Calculated properties

According to DFT-PBEsol, a neutral cadmium monovacancy (V_{Cd}) (site 3 of 5) in Cd5 S1 Te5 Zn1 (P3m1) (36-atom supercell, elemental reference states) has a formation energy of 2.45 eV.